We ran r2SCAN meta-GGA on La2AgZn3Al4 (P-4m2) and found that its La 5d partial density of states at the Fermi level per eV per La atom is 0.71, its La 4f partial density of states at the Fermi level per eV per La atom is 0.069, its Ag 4d partial density of states at the Fermi level per eV per Ag atom is 0.066, its Zn 3d partial density of states at the Fermi level per eV per Zn atom is 0.013 and its Al 3p partial density of states at the Fermi level per eV per Al atom is 0.32.
When Zr2Mo4In3C3 (C2/c) is calculated with r2SCAN meta-GGA, the Zr 4d partial density of states at the Fermi level per eV per Zr atom is 0.44, the Mo 4d partial density of states at the Fermi level per eV per Mo atom is 0.98, the In 5s partial density of states at the Fermi level per eV per In atom is 0.034, the In 5p partial density of states at the Fermi level per eV per In atom is 0.17 and the C 2p partial density of states at the Fermi level per eV per C atom is 0.11.